Simulation summary

We ran RPBE ΔSCF on r2SCAN+rVV10 geometries on a surface Ti atom (bonded to 5 N, and to C of the adsorbate; 0.2 Å above the adsorbate-free surface's top heavy atom) beside intact adsorbed tricarbonyl(1,3-cyclohexadiene)ruthenium on clean TiN(100) surface (coverage 0.86 per nm²) (remark: its lab check passed, but had no case like this; its calibration, in a metal, may not carry over) and found that its core-level Ti 2p3/2 binding energy (from the Fermi level, calibrated to one measured line) is 454.75 eV.

We ran RPBE ΔSCF on r2SCAN+rVV10 geometries on a surface Ti atom (bonded to 8 Si, and to Co of the adsorbate; level with the adsorbate-free surface's top heavy atom) beside reacted CoCp(CO)2 (split into C5H5Co (on Si and Ti), CO (on Ti) and CO (on Si and Ti)) on TiSi2(001) (Strukturbericht C54, clean surface) (coverage 0.64 per nm²) (remark: its lab check passed, but had no case like this; the thin slab distorts; the surface is metastable, as it has a lower form; its calibration, in a metal, may not carry over; other products may be lower) and found that its core-level Ti 2p3/2 binding energy (from the Fermi level, calibrated to one measured line) is 453.98 eV.